First-principles data

We ran SCAN+rVV10 on C18H10Cl2N2O4 (space group P21/c) (at 3 GPa) (remark: doubtful: so small a gap may close between the k-points) and found that its calculated E_gap is 0.03 eV.
We ran DFT (r2SCAN) on Ru3AgCu2 (space group P3m1) and found that its cell volume per atom is 13.7 A^3/atom.
We ran DFT (r2SCAN) on Hf4InAl (space group Cmmm) and found that its cell volume per atom is 21.0 A^3/atom.
When magnesium cyanamide (space group R-3m) (-3% uniaxial strain along [0001]) is calculated with TM, the hole conductivity effective mass (directional harmonic mean) is 1.141 mₑ, the energy difference ΔE with respect to the unstrained lattice is 11.31 meV atom⁻¹ and the stress along the uniaxial loading direction (positive for tension) is -10.88 GPa.
We ran r2SCAN50 on As2Sb2Se3Te3 (space group P2/m) and found that its calculated Eg (direct) is 1.835 eV.
We ran DFT (r2SCAN) on intermetallic TaIr3Al2 (space group P6_3/mmc) and found that its cell volume per atom is 14.9 A^3/atom.
When Zr3Bi2As (zirconium bismuth arsenide) (space group Cmcm) is calculated with PET-OMAD-S (machine-learned potential), the formation enthalpy is -0.70 eV atom⁻¹.
We ran mBEEF on Hf2W2N3 (hafnium tungsten nitride) (space group Imm2) (-2% biaxial strain in the (010) plane) and found that its density of states within about 0.2 eV of the Fermi energy is 0.459 states/eV per atom.
We ran PET-OMAD-S (machine-learned potential) on ScTiCu2Si2 (space group P21/m) and found that its lowest zone-center optical phonon frequency (negative if imaginary) is 82.86 cm⁻¹.
When intermetallic WIr3Co2 (space group C2/m) (-2.25% uniaxial strain along [001], other dimensions held) is calculated with DFT-PBEsol (remark: doubtful), the magnetization M is 0.33 μ_B/atom.
When CdPb4Se5 (space group I4/mmm) is calculated with DFT (r2SCAN), the hole conductivity effective mass (directional harmonic mean) is 0.243 mₑ.
When Heusler MnFe2Si (-1.5% biaxial strain in the (001) plane) is calculated with DFT (r2SCAN), the density of states within about 0.2 eV of the Fermi energy is 0.679 states/eV per atom, the Fermi velocity averaged over the Fermi surface is 1.664 10⁵ m/s, the electron spin polarization in an energy window around EF is 98.37 %, the largest on-site spin moment is 2.752 Bohr magnetons and the average in-plane stress (σxx + σyy)/2 (tensile > 0) is -1.374 GPa.
We ran r2SCAN+rVV10 on TiSnS2Se2 (space group C2/m) (+0.8% biaxial strain in the (100) plane) and found that its cell volume per atom is 23.0 A^3/atom.
We ran DFT (LDA) on Pb3Zn2S5 (space group I-4m2) and found that its cell volume per atom is 26.2 A^3/atom.
When GeSiC2 (space group R3m) is calculated with DFT (LDA), the cell volume per atom is 11.4 A^3/atom.
When Ca2CoAlO6 (calcium cobalt aluminum oxide) (space group C2/m) is calculated with hybrid DFT (HSE06) (remark: doubtful: the run may have ended in a false, metastable or unconverged electronic or spin state), the largest on-site spin moment is 0.997 Bohr magnetons.